[one-shot HSE06 on r²SCAN+rVV10 orbitals and geometries] slab model of the tetragonal Hf0.5Zr0.5O2 (001) surface (P42/nmc, free-standing, 6 cation layers), Miller indices referred to a 3.6 × 3.6 × 5.2 Å cell, alternating Hf and Zr planes, 1 O adsorbed as peroxide per 26 Å² cell on each surface (remark: not checked against measurements; the k-mesh can miss a band edge): ionisation energy (mean of both faces) = 8.26 eV, electron affinity (mean of both faces) = 2.79 eV, calculated band gap (counting any surface states) = 5.47 eV
[r²SCAN+rVV10] a free-standing (-111) film of 8 cation layers cut from monoclinic (P21/c) HfO2, bare (remark: the same calculation in HSE06 missed its lab check; the k-mesh can miss a band edge): ionisation energy (from the bulk band edge, mean of both faces) = 7.29 eV
[one-shot HSE06 on r²SCAN+rVV10 orbitals and geometries] vacuum-separated ZrO2 (-101) slab containing 7 cation layers and constructed from the monoclinic structure (space group P21/c), no adsorbates (remark: this method missed its lab check; the k-mesh can miss a band edge): ionisation energy (from the bulk band edge, mean of both faces) = 7.42 eV